First-principles data

metathesis reaction IrCl(CO)3 + SiH2Cl2 → IrH(CO)3 + SiHCl3 in the gas phase / ωB97M-V//ωB97X-D3(BJ) / Eckart tunneling factor at the highest transition state (100 °C): 1 / Eckart tunneling factor at the highest transition state (200 °C): 1 / Eckart tunneling factor at the highest transition state (300 °C): 1 / Eckart tunneling factor at the highest transition state (400 °C): 1
RhH(CO)4 + SiF2 → Rh(SiHF2)(CO)4 (insertion, gas phase) / ωB97M-V//ωB97X-D3(BJ) / Eckart tunneling factor at the highest transition state (100 °C): 1.1 / Eckart tunneling factor at the highest transition state (200 °C): 1 / Eckart tunneling factor at the highest transition state (300 °C): 1 / Eckart tunneling factor at the highest transition state (400 °C): 1
the gas-phase protolysis VOCl3 + HCOOH → VO(HCOO)Cl2 + HCl / ωB97M-V//ωB97X-D3(BJ) / Eckart tunneling factor at the highest transition state (100 °C): 1 / Eckart tunneling factor at the highest transition state (200 °C): 1 / Eckart tunneling factor at the highest transition state (300 °C): 1 / Eckart tunneling factor at the highest transition state (400 °C): 1
gas-phase formation of Ru(SiHCl2)Cl3 and HCl from RuCl4 and SiH2Cl2 by silylation / ωB97M-V//ωB97X-D3(BJ) / Eckart tunneling factor at the highest transition state (100 °C, singlet path): 1.3 / Eckart tunneling factor at the highest transition state (200 °C, singlet path): 1.2 / Eckart tunneling factor at the highest transition state (300 °C, singlet path): 1.1 / Eckart tunneling factor at the highest transition state (400 °C, singlet path): 1.1
gas-phase metathesis CpMo(CO)₂(C₃H₅) + SiH(CH3)3 → CpMo(CO)₂H + Si(CH2CHCH2)(CH3)3 / ωB97M-V//ωB97X-D3(BJ) / Eckart tunneling factor at the highest transition state (100 °C): 1 / Eckart tunneling factor at the highest transition state (200 °C): 1 / Eckart tunneling factor at the highest transition state (300 °C): 1 / Eckart tunneling factor at the highest transition state (400 °C): 1
gas-phase reaction Ru(acac)2(CO) + SiH3OH → RuH(OSiH3)(acac)2(CO), second reactant: a molecular model of a lone silanol, in its smallest model; surface modeled: silica; acac: acetylacetonate / ωB97M-V//ωB97X-D3(BJ) / Eckart tunneling factor at the highest transition state (100 °C): 1 / Eckart tunneling factor at the highest transition state (200 °C): 1 / Eckart tunneling factor at the highest transition state (300 °C): 1 / Eckart tunneling factor at the highest transition state (400 °C): 1
the gas-phase ligand exchange HfCl4 + In(CH3)3 → Hf(CH3)Cl3 + In(CH3)2Cl / ωB97M-V//ωB97X-D3(BJ) / Eckart tunneling factor at the highest transition state (100 °C): 1 / Eckart tunneling factor at the highest transition state (200 °C): 1 / Eckart tunneling factor at the highest transition state (300 °C): 1 / Eckart tunneling factor at the highest transition state (400 °C): 1
protolytic elimination of C2H6 from Al(C2H5)I2 + HI to form AlI3 in the gas phase / ωB97M-V//ωB97X-D3(BJ) / Eckart tunneling factor at the highest transition state (100 °C): 1.4 / Eckart tunneling factor at the highest transition state (200 °C): 1.2 / Eckart tunneling factor at the highest transition state (300 °C): 1.2 / Eckart tunneling factor at the highest transition state (400 °C): 1.1
protolytic elimination of HCl from RhCl3 + PH3 to form Rh(PH2)Cl2 in the gas phase / ωB97M-V//ωB97X-D3(BJ) / Eckart tunneling factor at the highest transition state (100 °C, singlet path): 1 / Eckart tunneling factor at the highest transition state (200 °C, singlet path): 1 / Eckart tunneling factor at the highest transition state (300 °C, singlet path): 1 / Eckart tunneling factor at the highest transition state (400 °C, singlet path): 1
gas-phase protolysis Co(EtCp)2 + HCl → Co(EtCp)Cl + EtCpH, EtCpH: 1-ethylcyclopentadiene / ωB97M-V//ωB97X-D3(BJ) / Eckart tunneling factor at the highest transition state (100 °C, quartet path): 1 / Eckart tunneling factor at the highest transition state (200 °C, quartet path): 1 / Eckart tunneling factor at the highest transition state (300 °C, quartet path): 1 / Eckart tunneling factor at the highest transition state (400 °C, quartet path): 1
RhH(CO)3 + N2O → RhH(O)(CO)3 + N2 (O transfer, gas phase) / ωB97M-V//ωB97X-D3(BJ) / Eckart tunneling factor at the highest transition state (100 °C): 1.3 / Eckart tunneling factor at the highest transition state (200 °C): 1.2 / Eckart tunneling factor at the highest transition state (300 °C): 1.1 / Eckart tunneling factor at the highest transition state (400 °C): 1.1
gas-phase protolysis MoH(NH2)Cp2 + NH3 → Mo(NH2)2Cp2 + H2 / ωB97M-V//ωB97X-D3(BJ) / Eckart tunneling factor at the highest transition state (100 °C): 2.9 / Eckart tunneling factor at the highest transition state (200 °C): 1.9 / Eckart tunneling factor at the highest transition state (300 °C): 1.5 / Eckart tunneling factor at the highest transition state (400 °C): 1.3
formation of Ru(NH2)2Cl2(CO)2 from RuCl2(CO)2 and N2H4 by gas-phase oxidative addition / ωB97M-V//ωB97X-D3(BJ) (remark: spin-contaminated) / Eckart tunneling factor at the highest transition state (100 °C): 1.4 / Eckart tunneling factor at the highest transition state (200 °C): 1.2 / Eckart tunneling factor at the highest transition state (300 °C): 1.2 / Eckart tunneling factor at the highest transition state (400 °C): 1.1
protolytic elimination of CH4 from SiCl(CH3)3 + PH3 to form CH3SiCl(CH3)PH2 in the gas phase / ωB97M-V//ωB97X-D3(BJ) / Eckart tunneling factor at the highest transition state (100 °C): 1.8 / Eckart tunneling factor at the highest transition state (200 °C): 1.4 / Eckart tunneling factor at the highest transition state (300 °C): 1.3 / Eckart tunneling factor at the highest transition state (400 °C): 1.2
metathesis reaction ZrH2F2 + SiH4 → ZrH3F + SiH3F in the gas phase / ωB97M-V//ωB97X-D3(BJ) / Eckart tunneling factor at the highest transition state (100 °C): 1 / Eckart tunneling factor at the highest transition state (200 °C): 1 / Eckart tunneling factor at the highest transition state (300 °C): 1 / Eckart tunneling factor at the highest transition state (400 °C): 1
metathesis reaction Ga(C2H5)3 + SiCl(CH3)3 → Ga(C2H5)2Cl + Si(CH2CH3)(CH3)3 in the gas phase / ωB97M-V//ωB97X-D3(BJ) / Eckart tunneling factor at the highest transition state (100 °C): 1 / Eckart tunneling factor at the highest transition state (200 °C): 1 / Eckart tunneling factor at the highest transition state (300 °C): 1 / Eckart tunneling factor at the highest transition state (400 °C): 1